Computed values

[BLYP] La4YLuO9 [Cm, No. 8], neutral O self-interstitial, 30-atom supercell, referenced to the pure elements (remark: doubtful: it includes the strain energy of another functional's geometry): energy of formation = 1.45 eV
[PET-OMat-S (machine-learned potential)] Mg2Au3Bi [P4/mmm, No. 123]: B0 = 79 GPa
[mBEEF] TaMo3Se7Te [Cm]: average DOS within approximately ±0.4 eV of the Fermi level = 0.370 states/eV per atom
[HSE06 hybrid DFT] L12 PtNi3 (111), thickness t = 8.3 Å (remark: doubtful: it includes the strain energy of another functional's geometry): E_surf = 0.95 J/m^2
[GGA-PBEsol] VNi (001) [P4/nmm, No. 129], thickness t = 10.8 Å: average DOS within approximately ±0.2 eV of the Fermi level = 1.096 states/eV per atom, spin polarization near EF = 18.41 %, largest local magnetic moment (spin contribution) = 1.186 μB
[MS-B86bl] Cs2K2HgAs2 [R-3m, No. 166], neutral As monovacancy, supercell size: 28 atoms (remark: doubtful: the moment doesn't fit the electron count, so bands are partly filled on this k-mesh): calculated largest gap near EF = 1.106 eV, calculated electronic gap between occupied and empty levels = 0.000 eV
[HSE06 hybrid DFT] GeSiC3 [Cm], P substituting for C (site 6 of 6), 1 in 18: average DOS within approximately ±0.4 eV of the Fermi level = 0.094 states/eV per atom
[r2SCAN meta-GGA] Zr2PtNi3Si4 [P-4m2, No. 115], neutral Zr-on-Ni antisite (5-fold site), supercell size: 40 atoms: average DOS within approximately ±0.4 eV of the Fermi level = 0.495 states/eV per atom
[r2SCAN meta-GGA] Cu2Sb2S5, Sn substitutional on Sb in a sheet, 1 of 8 replaced: electron work function = 6.04 eV
[HSE06 hybrid DFT] IrIn3 (110) [Pnma, No. 62], thickness t = 13.9 Å (remark: doubtful: it includes the strain energy of another functional's geometry): E_surf = 0.91 J/m^2
[r2SCAN meta-GGA] Li2BrI (110) [I-42d, No. 122], thickness t = 4.3 Å: E_surf = 0.16 J/m^2
[r²SCAN+rVV10] MnNi2 [I41/amd], (001) surface, 10.8 Å film: electron work function = 4.63 eV